Calculated properties

single hydrogen atom at an oxygen vacancy site in amorphous In-Ga-Zn oxide, cation ratio In:Ga:Zn = 5:1:3 | HSE06 (relaxed in HSE06) (remark: a learned potential made the glass; not checked against measurements; the RPA puts such levels lower in energy; leaves out sites that trap nothing; some of its traps are shallow in r2SCAN, and may ionise in a larger cell) | standard deviation of the (+1/-1) charge transition level over sites: 0.25 eV | standard deviation among sites of the charge-state transition level (+1/-1), after any energetically downhill hop in either charge state: 0.28 eV
oxygen vacancy (V_O) in amorphous indium gallium oxide with In:Ga = 1:5 | r²SCAN (remark: a learned potential made the glass; not checked against measurements; the RPA puts such levels lower in energy) | standard deviation of the (+2/0) charge transition level over sites: 0.38 eV | standard deviation among sites of the charge-state transition level (+2/0), after any energetically downhill hop in either charge state: 0.28 eV | inter-site standard deviation of the ε(+2/0) transition level, same-site charge states: 0.42 eV
N_O in amorphous In-Ga-Zn-O (In:Ga:Zn = 1:1:2) | DD-PBE0 (remark: a learned potential made the glass; not checked against measurements, and a related check on crystals missed; a single hole may be bound too weakly) | standard deviation of the (+1/0) charge transition level over sites: 0.49 eV | standard deviation of the (0/-1) charge transition level over sites: 0.33 eV | std. dev. among sites of the +1/0 transition energy level w.r.t. the VBM: 0.49 eV | std. dev. among sites of the 0/-1 transition energy level w.r.t. the VBM: 0.31 eV
V_O-2H complex in a-InZnO with In:Zn = 1:5 | DD-PBE0 (remark: a learned potential made the glass; not checked against measurements) | standard deviation of the (+2/0) charge transition level over sites: 0.15 eV | standard deviation among sites of the charge-state transition level (+2/0), after any energetically downhill hop in either charge state: 0.15 eV
Cl_O in amorphous In-Ga-Zn-O (In:Ga:Zn = 10:1:1) | HSE06 (relaxed in HSE06) (remark: a learned potential made the glass; not checked against measurements; some sites trap no further electrons; some of its traps are shallow in r2SCAN, and may ionise in a larger cell) | standard deviation of the (+1/-1) charge transition level over sites: 0.45 eV
chlorine-on-oxygen substitutional defect in Ga2O3 (amorphous) | r²SCAN (remark: a learned potential made the glass; not checked against measurements) | standard deviation of the (+1/-1) charge transition level over sites: 0.20 eV
F_O in amorphous In-Ga-Zn-O (In:Ga:Zn = 1:1:4) | r²SCAN (remark: a learned potential made the glass; not checked against measurements; some of its traps are shallow in r2SCAN, and may ionise in a larger cell) | standard deviation of the (+1/-1) charge transition level over sites: 0.28 eV
Cl on O's site in amorphous In-Zn oxide (In:Zn = 1:3) | HSE (remark: a learned potential made the glass; not checked against measurements; some sites trap no further electrons; some of its traps are shallow in r2SCAN, and may ionise in a larger cell) | standard deviation of the (+1/-1) charge transition level over sites: 0.40 eV
an O vacancy holding two H in amorphous In-Ga oxide (In:Ga = 2:1) | HISS (remark: a learned potential made the glass; not checked against measurements) | standard deviation of the (+2/0) charge transition level over sites: 0.19 eV | standard deviation among sites of the charge-state transition level (+2/0), after any energetically downhill hop in either charge state: 0.22 eV
O-site F dopant in low-density a-InGaZnO4 (5.53 g/cc) | HISS (remark: a learned potential made the glass; not checked against measurements; some of its traps are shallow in r2SCAN, and may ionise in a larger cell) | standard deviation of the (+1/-1) charge transition level over sites: 0.29 eV
F_O in amorphous In-Ga-Zn-O (In:Ga:Zn = 3:1:1) | HSE06 (relaxed in HSE06) (remark: a learned potential made the glass; not checked against measurements; some sites trap no further electrons; some of its traps are shallow in r2SCAN, and may ionise in a larger cell) | standard deviation of the (+1/-1) charge transition level over sites: 0.30 eV
oxygen vacancy (V_O) in amorphous indium gallium zinc oxide with In:Ga:Zn = 5:1:6 | DD-PBE0 (remark: a learned potential made the glass; not checked against measurements; leaves out sites that trap nothing; some of its traps are shallow in r2SCAN, and may ionise in a larger cell) | standard deviation of the (+2/0) charge transition level over sites: 0.35 eV | standard deviation among sites of the charge-state transition level (+2/0), after any energetically downhill hop in either charge state: 0.35 eV | inter-site standard deviation of the ε(+2/0) transition level, same-site charge states: 0.31 eV
O vacancy holding one H in amorphous Ga-Zn oxide (Ga:Zn = 1:1) | DD-PBE0 (remark: a learned potential made the glass; not checked against measurements; some of its traps are shallow in r2SCAN, and may ionise in a larger cell) | standard deviation of the (+1/-1) charge transition level over sites: 0.27 eV | standard deviation among sites of the charge-state transition level (+1/-1), after any energetically downhill hop in either charge state: 0.27 eV
an O vacancy holding one H in amorphous Ga-Zn oxide (Ga:Zn = 1:5) | r²SCAN (remark: a learned potential made the glass; not checked against measurements; the RPA puts such levels lower in energy; some of its traps are shallow in r2SCAN, and may ionise in a larger cell) | standard deviation of the (+1/-1) charge transition level over sites: 0.22 eV | standard deviation among sites of the charge-state transition level (+1/-1), after any energetically downhill hop in either charge state: 0.22 eV
O vacancy holding one H in amorphous In-Ga oxide (In:Ga = 3:1) | r²SCAN (remark: a learned potential made the glass; not checked against measurements; the RPA puts such levels lower in energy; leaves out sites that trap nothing; some of its traps are shallow in r2SCAN, and may ionise in a larger cell) | standard deviation of the (+1/-1) charge transition level over sites: 0.31 eV | standard deviation among sites of the charge-state transition level (+1/-1), after any energetically downhill hop in either charge state: 0.31 eV
Cl_O in amorphous In-Ga-Zn-O (In:Ga:Zn = 1:2:1) | r²SCAN (remark: a learned potential made the glass; not checked against measurements; some of its traps are shallow in r2SCAN, and may ionise in a larger cell) | standard deviation of the (+1/-1) charge transition level over sites: 0.30 eV